{"formula": "amorphous HfO2 on amorphous In3GaZn2O8", "case": "added O atom (bonded to 1 Zn at 1.96 Å, 1 Hf at 2.08 Å and 1 In at 2.12 Å; 0.7 Å into the amorphous HfO2 from the interface) at interstitial O (charge -2; 0.7 Å into the amorphous HfO2 from the interface) in a stack", "xc": "PBEsol ΔSCF on HSE06 geometries", "remark": "atoms' shifts narrowly missed their lab check; one small model of the interface; includes a wider rearrangement of the stack", "core-level O 1s binding-energy shift (relative to the mean line inside the amorphous HfO2 without the defect) [eV]": -1.32, "initial-state part of the O 1s shift (relative to the mean line inside the amorphous HfO2 without the defect) [eV]": -1.08, "final-state (screening) part of the O 1s shift (relative to the mean line inside the amorphous HfO2 without the defect) [eV]": -0.24}
{"formula": "amorphous In2O3", "case": "In atom (bonded to 5 O; to 6 O without the defect; 2.11 Å from the defect) at an O vacancy with one H 2.8 Å away (charge -1; as H on metal; the missing O was bonded to 4 In; the metals nearest to the vacant site are In at 1.8 Å, In at 2.1 Å, In at 2.1 Å, In at 2.6 Å and In at 3.7 Å)", "xc": "HSE06 on r2SCAN geometries", "remark": "such values missed their lab check, which had only other elements; a learned potential made the glass; it may ionize in a larger cell; metals trap two of the electrons, and in HSE06 such forms are almost never as stable as charge +1", "quadrupole coupling C_Q of ¹¹⁵In [MHz]": 297}
{"formula": "α-cristobalite SiO2(101) with 4.9 single silanols per nm²", "case": "reaction Ge-O-H* + SiMe3(NMe2) → Ge-O-SiMe3* + HNMe2 (next cycle's ligand exchange; following O-H* + GeCl4 → O-GeCl3* + HCl and then O-GeCl3* + H2O → O-GeCl2(OH)* + HCl and then O-GeCl2(OH)* + H2O → O-GeCl(OH)2* + HCl and then O-GeCl(OH)2* + H2O → O-Ge(OH)3* + HCl; the grafted Ge is bonded to one O of the surface), 1.63 nm² cell", "xc": "HSE06-D3(BJ)//r2SCAN+rVV10", "remark": "not checked against measurements", "adsorption energy before reaction (negative if bound) [eV]": -0.99, "reaction energy (from the separated reactants to the separated products) [eV]": -1.02, "reaction energy (from the separated reactants to the adsorbed products, before desorption) [eV]": -1.35, "desorption energy of the gaseous product [eV]": 0.33}
{"formula": "a-Ga2O3", "case": "O atom (bonded to 3 Ga; 3.40 Å from the defect) at an O vacancy (charge +2; the missing O was bonded to 3 Ga; nearest metals Ga at 1.6 Å, Ga at 2.0 Å, Ga at 2.1 Å, Ga at 3.6 Å and Ga at 3.6 Å)", "xc": "HSE06 on r2SCAN geometries", "remark": "such values missed their lab check; a learned potential made the glass; includes a lasting rearrangement of the glass", "quadrupole coupling C_Q of ¹⁷O [MHz]": 4.77}
{"formula": "N vacancy in the vicinity of the a-Si3N4/a-Al2O3 interface", "case": "3.1 Å into the amorphous Si3N4 from interface 2, at a site bonded to 3 Si", "xc": "HISS", "remark": "one site in one model; the carrier is trapped on other atoms nearby; not converged with the cell's size; the same calculation in HSE06 missed its lab check", "effective correlation energy U (charge +2) [eV]": -0.69, "effective correlation energy U (charge +1) [eV]": 3.40}
{"formula": "cubic Ru", "sg": "Fm-3m, cubic", "case": "under a constant hydrostatic tension of 2 GPa, in tension along [111], other stresses relaxed, stress and strain counted from the hydrostatic state", "xc": "r2SCAN meta-GGA", "volume change (at 1% tensile strain) [%]": 0.6, "volume change (at 2.5% tensile strain) [%]": 1.6}
{"formula": "H-terminated Si0.5Ge0.5(100)-(2×1) with one H per dimer atom", "case": "etch step (*Ge)(*Si)(*SiH)GeH + HF(g) → (*Si)(*SiH)GeHF + *GeH (HF breaking the Ge-Ge back bond), at the Ge that starts bonded to H at 1.54, Si at 2.40, Si at 2.46 and Ge at 2.44 Å, whose 2.44 Å bond breaks, 1.22 nm² cell", "xc": "HSE06-D3(BJ)//r2SCAN+rVV10 with a ωB97M-V cluster correction", "remark": "r2SCAN+rVV10 missed its lab check on barriers; one random arrangement of the alloy", "activation barrier (from the adsorbed state) [eV]": 1.94, "transition-state energy (relative to the separated reactants) [eV]": 1.75, "reverse barrier [eV]": 1.27}
{"formula": "amorphous Ga-Zn oxide (Ga:Zn = 1:5)", "case": "O atom (bonded to 4 Zn; 3.09 Å from the defect) at an O vacancy holding one H (charge +1; as H on metal; the missing O was bonded to 1 Ga and 2 Zn; nearest metals Ga at 1.8 Å, Zn at 1.9 Å, Zn at 2.4 Å, Zn at 3.3 Å and Zn at 3.6 Å)", "xc": "HSE06 on r2SCAN geometries", "remark": "such values missed their lab check; a learned potential made the glass", "quadrupole coupling C_Q of ¹⁷O [MHz]": -1.39}
{"formula": "AlN", "sg": "P63mc", "case": "Ti on Al's site at the threading edge (a-type) dislocation, Burgers vector 1/3⟨11-20⟩, line along [0001], glide plane (1-100), core structure: 4 ring, one defect per 10.0 Å of line", "xc": "r2SCAN meta-GGA", "distance from Ti to its nearest atom (at the core, charge 0) [Å]": 2.14, "Löwdin charge of Ti (at the core, charge 0) [e]": 1.31, "Hirshfeld moment of Ti (at the core, charge 0) [μB]": 0.86, "distance of its best site from the core's centre (charge 0) [Å]": 0.3, "excess Voronoi volume of its best site in the clean core (charge 0) [%]": 8.5}
{"formula": "amorphous Ga-Zn oxide (Ga:Zn = 2:1)", "case": "Zn atom (bonded to 5 O; to 6 O without the defect; 3.42 Å from the defect) at an O vacancy (charge 0; the missing O was bonded to 3 Ga; nearest metals Ga at 1.5 Å, Ga at 1.9 Å, Ga at 2.2 Å, Ga at 3.1 Å and Zn at 3.4 Å)", "xc": "r2SCAN meta-GGA", "remark": "not checked against measurements; a learned potential made the glass; includes a lasting rearrangement of the glass; with the core hole its sign may differ", "initial-state Zn 1s binding-energy shift (relative to its element's mean in the defect-free film) [eV]": -0.13, "initial-state Zn 1s binding-energy shift (relative to the same atom without the defect) [eV]": -0.15}
{"formula": "cubic BN", "sg": "F-43m, cubic", "case": "C-for-B substitution (CB), net spin 0 μB at charge +1 and 1 μB at charge 0", "xc": "HSE06 hybrid DFT", "remark": "one charge is never the lowest (negative U); from an extrapolated curve; such values missed their lab check", "relaxation energy (charge 0, from the geometry of charge +1) [eV]": 1.92, "Huang Rhys factor (charge 0, from the geometry of charge +1)": 23}
{"formula": "cubic Co (331) surface", "sg": "Fm-3m, cubic", "case": "unreconstructed, vicinal to (111)", "xc": "RPBE on rescaled PBEsol geometries", "remark": "not checked against measurements", "work function [eV]": 4.30, "experimental value": "Co (fcc, Fm-3m): work function 5 eV"}